With rev-vdW-DF2//r2SCAN+rVV10, we obtain for the ligand transfer F* + SiCl(CH3)3 → Cl* + SiF(CH3)3, which hands Cl to a top Si atom (originally bonded to 3 O and 1 F) on α-cristobalite SiO2(101) with an F coverage of 4.9 nm⁻² (1.63 nm² cell) (remark: not checked against measurements) an adsorption energy before reaction (negative if bound) of -0.37 eV, a reaction energy from the separated reactants to the separated products of 0.12 eV, a reaction energy before product desorption, relative to the separated reactants of -0.14 eV and a reaction energy of the product desorption step of 0.27 eV.
With HSE06-D3(BJ)//r2SCAN+rVV10, we obtain for the reaction SiH3Cl(g) → SiH3* + Cl* (dissociative adsorption) at two bonded surface atoms (bare Si and bare Si) on otherwise H-covered Si(110) (1.25 nm² cell) (remark: not checked against measurements) an adsorption energy before reaction (negative if bound) of -0.51 eV and a reaction energy relative to the separated reactants of -2.54 eV.
Calculations on the etch step (*Ge)(*GeH)(*Si)Si(OH) + HCl(g) → (*Ge)(*GeH)(*Si)SiCl + H2O(g) (HCl replacing OH) on Si0.5Ge0.5(100), with OH on each dimer's Si and H on its Ge, on alternate sides of the row (at the Si that starts bonded to O at 1.66, Si at 2.36, Ge at 2.40 and Ge at 2.47 Å, whose 1.66 Å bond breaks, 1.22 nm² cell) with HSE06-D3(BJ)//r2SCAN+rVV10 (remark: not checked against measurements; one random arrangement of the alloy) yield a reactant adsorption energy (negative if bound) of -0.48 eV, a reaction energy from separated reactants to separated products of -0.32 eV, an energy of the adsorbed products relative to the separated reactants of -0.70 eV and an energy required to desorb the volatile reaction product of 0.38 eV.